Computed values

Formula	System	Theory	Remark	Result
amorphous ternary oxide containing gallium and zinc in a mole ratio of 1 to 2	Zn atom (neighbours O at 2.00, 2.00, 2.02, 2.13 and 2.23 Å; nearest metal Ga at 2.99 Å; 4.88 Å from the defect) at an O vacancy holding one H (charge 0; as H on metal; the missing O was bonded to 1 Ga and 2 Zn; nearest metals Zn at 1.7 Å, Ga at 1.9 Å, Zn at 2.3 Å, Zn at 3.2 Å and Zn at 3.4 Å)	HSE06 on r2SCAN geometries	a learned potential made the glass; it may ionize in a larger cell; this form is never the stable one in HSE06	net s spin on the atom (in its PAW sphere) 0.004 electrons; net p spin on the atom (in its PAW sphere) 0.003 electrons; net d spin on the atom (in its PAW sphere) 0.001 electrons
amorphous indium gallium zinc oxide with an atomic ratio of In:Ga:Zn = 2:3:1	O atom (neighbours Ga at 1.89 Å (which has 3 O), Ga at 1.98 Å (5 O), Zn at 2.04 Å (4 O), Zn at 2.24 Å (5 O); 3.48 Å from the defect) at an O vacancy holding one H (charge 0; as H on metal; the missing O was bonded to 2 In, 1 Ga and 1 Zn; nearest metals In at 2.0 Å, Zn at 2.2 Å, Ga at 2.4 Å, In at 2.9 Å and Ga at 3.5 Å)	r2SCAN	a learned potential made the glass; it may ionize in a larger cell; this form is never the stable one in HSE06	net s spin on the atom (in its PAW sphere) 0.007 electrons; net p spin on the atom (in its PAW sphere) 0.099 electrons
amorphous InGaZnO4 (cooled at 3 K/ps)	In atom (neighbours O at 2.10, 2.13, 2.18, 2.23 and 2.39 Å; nearest metal In at 3.17 Å; 2.09 Å from the defect) at an O vacancy holding one H (charge 0; as H on metal; the missing O was bonded to 2 In and 1 Zn; nearest metals In at 1.9 Å, In at 2.1 Å, Zn at 2.1 Å, Ga at 3.3 Å and Zn at 3.4 Å)	LAK on r2SCAN geometries	a learned potential made the glass; it may ionize in a larger cell; this form is never the stable one in HSE06	net s spin on the atom (in its PAW sphere) 0.053 electrons; net p spin on the atom (in its PAW sphere) 0.027 electrons; net d spin on the atom (in its PAW sphere) 0.004 electrons